orthorhombic HgCd2Te3 in Pmn21, No. 31, (100) slab, 9.2 Å thick | sX-LDA | electron affinity: 4.16 eV
monoclinic Ga2In3AsSb4 in Cm, No. 8, (010) slab, 8.9 Å thick | r²SCAN | electron affinity: 3.86 eV
orthorhombic lead hexafluorozirconate in Cmme, No. 67, (110) slab, 9.3 Å thick | HSE | electron affinity: 2.77 eV
VK2Br6, thin (111)-oriented layer, approximately 12 Å thick, indexed in the ordered unit cell, with Cs on the outermost K sites | HSE (remark: doubtful) | electron affinity: 4.84 eV